DFT results

At the r²SCAN level, Ti$_2$CuAs$_3$ (P$\bar{4}$m2) shows a shortest Cu–As distance of 2.50 Å and a shortest Ti–As distance of 2.61 Å.
According to r²SCAN, LaNi$_2$SiH (Cmcm) has a shortest Ni–H distance of 1.91 Å, a shortest Ni–Si distance of 2.36 Å and a shortest La–H distance of 2.64 Å.
According to r²SCAN, Fe$_2$NiPd (I4/mmm) has a first-neighbor distance r(Fe–Fe) of 2.60 Å and a shortest Ni–Pd distance of 2.60 Å.
According to r²SCAN+U, Fe$_2$V$_4$O$_{13}$ (P2$_1$/c) has a shortest V–O distance of 1.65 Å and a shortest Fe–O distance of 1.95 Å.
At the r²SCAN level, FeCuSn$_4$ (I4/mcm) shows a shortest Fe–Sn distance of 2.78 Å and a shortest Fe–Cu distance of 2.82 Å.
At the r²SCAN level, Ba$_8$EuB$_6$N$_{12}$ (Pm$\bar{3}$m) shows a shortest B–N distance of 1.34 Å, a shortest Eu–N distance of 2.62 Å and a shortest Ba–N distance of 2.78 Å.
At the r²SCAN+rVV10 level, C$_{16}$H$_{12}$N$_2$NiO$_8$S$_4$ (P$\bar{1}$) shows a shortest Ni–S distance of 2.15 Å.
At the r²SCAN level, La$_2$Zn$_{12}$Al$_5$ (R$\bar{3}$m) shows a first-neighbor distance r(Zn–Zn) of 2.58 Å, a shortest Zn–Al distance of 2.62 Å, a first-neighbor distance r(Al–Al) of 2.65 Å and a shortest La–Al distance of 3.17 Å.
According to r²SCAN+U, ZnCoO(PO$_4$) (P$\bar{1}$) has a shortest P–O distance of 1.51 Å, a shortest Co–O distance of 1.83 Å and a shortest Zn–O distance of 1.94 Å.
At the r²SCAN+rVV10 level, AgIn3Bi (P21/m) shows a shortest Ag–In distance of 2.89 Å, a first-neighbor distance r(In–In) of 2.94 Å and a shortest Ag–Bi distance of 3.04 Å.
According to r²SCAN, Eu4Ge4O11 (Cmm2) has a shortest Ge–O distance of 1.85 Å and a shortest Eu–O distance of 2.47 Å.
At the r²SCAN level, Sr$_2$Pt$_6$SiSb (C2/m) shows a shortest Pt–Si distance of 2.41 Å, a shortest Pt–Sb distance of 2.64 Å and a shortest Sr–Pt distance of 3.14 Å.